Calculated properties

Tb$_{2}$NdRb$_{3}$S$_{6}$ (C2/m) by r2SCAN+rVV10 shifted to the HSE06 gap -> refractive index at long wavelengths 2.16, electronic permittivity 4.65, refractive index at 589 nm 2.26, birefringence at long wavelengths 0.096, birefringence at 589 nm 0.122, Abbe number 15
Sb2Se3 (Fdd2) by r2SCAN+rVV10 shifted to the HSE06 gap -> refractive index at long wavelengths 4.83, electronic permittivity 23.4, refractive index at 589 nm 3.73, birefringence at long wavelengths 2.165, birefringence at 589 nm 1.467, onset of direct absorption at 1 per μm 0.55 eV; vs experiment: Sb2Se3 (Sb2S3 type, Pnma): electronic permittivity = 15.1 (single crystal, along c, 90 K, infrared reflectivity); Sb2Se3 (amorphous): refractive index = 3.285 (at 1550 nm, ellipsometry)
RuO2F (Pnna) by r2SCAN shifted to the HSE06 gap -> refractive index at long wavelengths 2.60, electronic permittivity 6.74, refractive index at 589 nm 3.18, birefringence at long wavelengths 1.178, birefringence at 589 nm 2.039, onset of direct absorption at 1 per μm 2.48 eV
CsRhH4 (C2/c) by r2SCAN shifted to the HSE06 gap -> refractive index at long wavelengths 2.02, electronic permittivity 4.07, refractive index at 589 nm 2.30, birefringence at long wavelengths 0.545, birefringence at 589 nm 1.102, onset of direct absorption at 1 per μm 2.33 eV
Rb2CrCl4F2 (Fmmm) by r2SCAN+U+rVV10 shifted to the HSE06 gap -> refractive index at long wavelengths 1.77, electronic permittivity 3.13, refractive index at 589 nm 1.84, birefringence at long wavelengths 0.165, birefringence at 589 nm 0.224, onset of direct absorption at 1 per μm 2.72 eV
CrSrO$_{3}$ (P2$_{1}$/m) by r2SCAN+U shifted to the HSE06 gap -> refractive index at long wavelengths 2.52, electronic permittivity 6.35, refractive index at 589 nm 3.18, birefringence at long wavelengths 0.399, birefringence at 589 nm 1.118, onset of direct absorption at 1 per μm 2.12 eV
NdBi2O4I (P4/mmm) by r2SCAN shifted to the HSE06 gap -> refractive index at long wavelengths 2.43, electronic permittivity 5.89, refractive index at 589 nm 2.59, birefringence at long wavelengths 0.135, birefringence at 589 nm 0.185, onset of direct absorption at 1 per μm 2.53 eV
YbO$_{2}$H (Pnma) by r2SCAN shifted to the HSE06 gap -> refractive index at long wavelengths 1.71, electronic permittivity 2.92, refractive index at 589 nm 1.72, birefringence at long wavelengths 0.043, birefringence at 589 nm 0.045, Abbe number 70